zircon O4ScV | r2SCAN+U | ΔEf -3.07 eV per atom
OsTa2 in Cmcm | PBE | ΔEf -0.28 eV per atom
Fe4Ga2Ge2Mn2ScSi2 in Immm | r2SCAN | ΔEf -0.33 eV per atom
NH4I7 in R3m | r2SCAN | ΔEf -0.23 eV per atom